Simulation summary

- ordered Hf0.25Ti0.75N in Pm-3m: r²SCAN-L E_f -1.81 eV/atom
- Li9Mn7O16 in P-1: r²SCAN+U E_f -2.16 eV/atom
- marcasite-type OsP2: r²SCAN+rVV10 E_f -0.61 eV/atom [measured: formation enthalpy -0.477 eV/atom (298 K)]
- Bi2Nb3S6 in P6_3/mcm: r²SCAN+rVV10 E_f -1.07 eV/atom
- MgPd4Ag in Cmmm: r2SCAN E_f -0.31 eV/atom
- kagome CoSn: r²SCAN+rVV10 E_f 0.03 eV/atom [measured: formation enthalpy -0.15 eV/atom (298 K)]
- Al4SiC4 in Pnma: HSE06 E_f -0.17 eV/atom
- TbCuSb2 in P4/nmm: r2SCAN E_f -0.72 eV/atom
- TiMnGe2 in Pbam: r2SCAN E_f -0.40 eV/atom
- Ca7MgTa32O88 in P312: r2SCAN E_f -3.20 eV/atom
- Cd2AlSbSe2 in P3m1: r²SCAN+rVV10 E_f -0.58 eV/atom
- Li4MgHg in P-3m1: r2SCAN E_f -0.20 eV/atom